{"compound": "trigonal BiCuAg2", "space_group": "P3m1, trigonal", "method": "BLYP", "electronic density of states near the Fermi level (within about 0.2 eV) [states/eV per atom]": 0.364}
{"compound": "Fe2CoNiB4", "space_group": "Pm", "method": "AM05", "electronic density of states near the Fermi level (within about 0.2 eV) [states/eV per atom]": 0.551, "spin polarization near the Fermi level [%]": -60.99, "maximum site-projected spin moment [Bohr magnetons]": 0.678}
{"compound": "hexagonal MoZrN2", "space_group": "P-6m2, hexagonal", "system": "-0.5% biaxial strain parallel to (0001)", "method": "DFT-PBEsol", "electronic density of states near the Fermi level (within about 0.2 eV) [states/eV per atom]": 0.479, "Fermi-surface average of vF [10⁵ m/s]": 2.678, "E_strained − E_unstrained [meV atom⁻¹]": 0.647, "mean in-plane stress σ∥ (positive = tensile) [GPa]": -2.163}
{"compound": "ScIn3", "space_group": "Pm-3m", "system": "on the lattice of LaIn3", "method": "DFT-PBEsol", "remark": "doubtful", "electronic density of states near the Fermi level (within about 0.2 eV) [states/eV per atom]": 0.515}
{"compound": "tetragonal Al2CuRuNi2", "space_group": "P-4m2, tetragonal", "method": "TPSS", "electronic density of states near the Fermi level (within about 0.2 eV) [states/eV per atom]": 0.821}
{"compound": "rutile niobium dioxide", "method": "revTPSS", "electronic density of states near the Fermi level (within about 0.2 eV) [states/eV per atom]": 0.489}
{"compound": "InAlO3", "space_group": "Pm-3m", "method": "vdW-DF-C09", "remark": "doubtful", "electronic density of states near the Fermi level (within about 0.2 eV) [states/eV per atom]": 0.267}
{"compound": "WGeSi", "space_group": "Fdd2", "method": "BLYP", "electronic density of states near the Fermi level (within about 0.2 eV) [states/eV per atom]": 0.419}